First-principles data

dissociation of WOCl4(AsH3)⁻ into WCl4(AsH3)⁻ and O in the gas phase | ωB97M-V//ωB97X-D3(BJ) (remark: not checked against measurements; far from the other functionals) | E_diss at 0 K: 6.96 eV
hcp Ru [P63/mmc], In migration by the vacancy mechanism, path: the lowest for long-range travel, on Ru's site, paired with a vacancy of Ru | DFT (r2SCAN) (remark: a rival form or path lies close; the same calculation in PBEsol missed its lab check) | ΔP_min, lowest principal value of the transition-state elastic dipole tensor less the orientational average of the ground-state one (P > 0 for expansion): 0.5 eV | middle principal value of the elastic dipole difference between the transition state and the orientational average of the ground state, positive for expansion: 1.9 eV | ΔP_max, largest principal elastic dipole of the transition state after subtracting the orientation-averaged ground-state dipole (positive for dilatation of the crystal): 15.1 eV